DFT results

## InAl3P3Sb (R3m), Si substituting for Al (next to 4 P), 1 in 12
DFT (PBEsol) results
substitutional energy: 1.64 eV

## tetragonal Ba$_2$AgSbO$_6$(100) (I4/m), 11.2 Å slab
r2SCAN+D4 results
VBM depth below vacuum: 5.83 eV

## ScRu2Ga2 (P4/mbm), (100) surface, 14.1 Å film
mBEEF results
remark: doubtful: it includes the strain energy of another functional's geometry
surface formation energy: 2.08 J/m²

## MgC2 (P42/mnm), Ru substituting for Mg, 12.5% Ru
hybrid DFT (HSE06) results
calculated maximum gap around the Fermi energy: 2.989 eV
calculated gap between the highest occupied and lowest unoccupied levels: 2.989 eV

## hexagonal WRu$_5$ (P$\bar{6}$2m)
MACE-MPA-0 (machine-learned potential) results
C44: 150.1 GPa
Voigt-Reuss-Hill Poisson ratio ν$_{VRH}$: 0.294
isotropic aggregate V$_P$: 6.716 km/s
polycrystalline transverse sound velocity: 3.627 km/s
θ$_D$^el: 495.8 K

## monoclinic Ti$_2$CoIn(100) (C2/m), 18.5 Å slab
DFT (r2SCAN) results
surface formation energy: 1.72 J/m²

## tetragonal SrPd$_4$Bi$_2$ (P4$_2$/mnm)
DFT (r2SCAN) results
DOS near E$_F$ (about ±0.4 eV): 0.510 states/eV per atom

## TiRu2Ge (Fm-3m), (110) surface, 10.6 Å film
hybrid DFT (HSE06) results
remark: doubtful: it includes the strain energy of another functional's geometry
surface formation energy: 2.70 J/m²

## Na2HfI6 (R-3), sheet, 2 layers
GW (G0W0 from r2SCAN) results
calculated VBM–CBM gap: 4.77 eV

## monoclinic In$_5$GaAl$_2$N$_4$P$_4$ (Pm)
PET-OMAD-S (machine-learned potential) results
G$_{Hill}$: 41.61 GPa
VRH Young's modulus: 109.0 GPa
highest Γ-point phonon frequency of the simulation cell: 685.1 cm-1
formation energy referenced to the R3m phases of Ga$_3$AlN$_2$P$_2$ and In$_3$AlN$_2$P$_2$: -35.27 meV atom⁻¹
Voigt-Reuss-Hill Poisson ratio ν$_{VRH}$: 0.309
calculated Vickers hardness (empirical relation): 6.283 GPa

## monoclinic NbW$_3$S$_8$ (Pm), two-dimensional structure, thickness 1 layer
DFT (r2SCAN) results
remark: doubtful: it includes the strain energy of another functional's geometry
ΔH$_f$: -0.98 eV/atom

## orthorhombic SrGeOSe$_2$(100) (P2$_1$2$_1$2$_1$), 9.3 Å slab
BEEF-vdW results
remark: doubtful: it includes the strain energy of another functional's geometry
surface formation energy: 0.55 J/m²

## 24R-carborundum, beryllium replacing silicon (BeSi) (site 4 of 8), 12.5% Be substitution
DFT (PBEsol) results
calculated gap between the highest occupied and lowest unoccupied levels: 0.000 eV

## orthorhombic Ge$_3$C(100) (Imm2), 9.3 Å slab
BEEF-vdW results
work function Φ: 4.84 eV

## rhombohedral InAl$_3$As$_2$Sb$_2$(11$\bar{2}$0) (R3m), 8.5 Å slab
r2SCAN+D3(BJ)-ATM results
E$_{vac}$ − E$_{CBM}$: 4.01 eV

## orthorhombic Mn$_2$Co$_3$Ge (Cmmm)
vdW-DF2 results
DOS near E$_F$ (about ±0.4 eV): 0.619 states/eV per atom
spin polarization P close to the Fermi level: 62.62 %
largest single-site spin moment (m$_{max}$): 3.042 Bohr magnetons

## orthorhombic Ta$_3$NbCo$_{12}$ (Cmmm)
DFT (PBEsol) results
cell parameter a: 7.183 angstrom
lattice parameter b: 10.15 angstrom
c-axis lattice parameter: 5.072 angstrom

## trigonal La$_3$P$_2$S(11$\bar{2}$0) (P$\bar{3}$m1), 4.2 Å slab
DFT (r2SCAN) results
DOS near E$_F$ (about ±0.2 eV): 0.390 states/eV per atom

## rhombohedral titanium disulphide (TiS$_2$) (R3m)
HSE06+D3(BJ) results
calculated VBM–CBM gap: 0.63 eV
experimental value: TiS2 (C6, P-3m1): optical gap 0.7 eV (298 K, Ti1+xS2, x near 0)

## trigonal Co$_7$Ni$_2$ (P$\bar{3}$1m), neutral nickel vacancy (VNi), Ni-rich case, periodic cell with 27 atoms
mBEEF results
remark: doubtful: it includes the strain energy of another functional's geometry
defect formation energy: 1.44 eV

## HfTiGaC (P-3m1), B substituting for C (next to 6 Ti), 1 in 8
DFT (r2SCAN) results
cell parameter a: 3.195 angstrom
c-axis lattice parameter: 13.66 angstrom
mean dopant-site bond length (CN = 6): 2.199 angstrom
relative change in volume per atom: 0.901 %

## trigonal RhCo(10$\bar{1}$0) (P$\bar{3}$m1), 9.0 Å slab
hybrid DFT (HSE06) results
remark: doubtful: the cells may be in different spin or electronic states, so their differences needn't come from the stated change
DOS near E$_F$ (about ±0.2 eV): 0.430 states/eV per atom
spin polarization P close to the Fermi level: -41.58 %
largest single-site spin moment (m$_{max}$): 2.206 Bohr magnetons

## hexagonal LaNiBi (P6$_3$/mmc)
DFT (r2SCAN) results
DOS near E$_F$ (about ±0.4 eV): 0.480 states/eV per atom

## HfZr4C4N (I4/mmm), (110) surface, 4.6 Å film
DFT (PBEsol) results
DOS near E$_F$ (about ±0.2 eV): 0.287 states/eV per atom